First-principles data

Calculations on tin dioxide [P3_121] with PBEsol yield a formation energy per atom of -1.4 eV per atom. In experiments on SnO2 (P42/mnm), the formation enthalpy is -577.6 kJ/mol (298 K).

With r2SCAN, we obtain for BaYbPBr [R3m] (remark: doubtful: it includes the strain energy of another functional's geometry) a formation energy per atom of -1.9 eV per atom.

Calculations on CdHf2 [I4/mmm] with LDA (remark: doubtful: it includes the strain energy of another functional's geometry) yield a formation energy per atom of -0.1 eV per atom.

With WC, we obtain for Nb2Ta3C5 [C2/m] (remark: doubtful: it includes the strain energy of another functional's geometry) a formation energy per atom of -0.7 eV per atom.

Calculations on α-quartz silica with PBE (remark: doubtful: it includes the strain energy of another functional's geometry) yield a formation energy per atom of -2.8 eV per atom. As measured, it has a formation enthalpy of -910.94 kJ/mol (alpha, 298 K).

With PBEsol, we obtain for Ga2Zr3 [P4/mbm] a formation energy per atom of -0.6 eV per atom.

Calculations on TiWO4 [Pc] with PBEsol yield a formation energy per atom of -2.5 eV per atom.

With LDA, we obtain for Sn2SiC [R3m] a formation energy per atom of 0.6 eV per atom.

Calculations on ZrHfSiGeO8 [I-4] with PBEsol (remark: doubtful: it includes the strain energy of another functional's geometry) yield a formation energy per atom of -3.0 eV per atom.

Calculations on W4Se7Te [Pm] with MACE-MPA-0+D3(BJ) (machine-learned potential) yield a formation energy per atom of -0.5 eV per atom.

With BLYP, we obtain for a sheet of Bi4Sb2Te9 (remark: doubtful: it includes the strain energy of another functional's geometry) a formation energy per atom of -0.1 eV per atom.

With LDA, we obtain for magnesium metasilicate [Imm2] a formation energy per atom of -2.9 eV per atom. In the lab, MgSiO3 (enstatite, Pbca) shows a formation enthalpy of -1545.1 kJ/mol (298 K).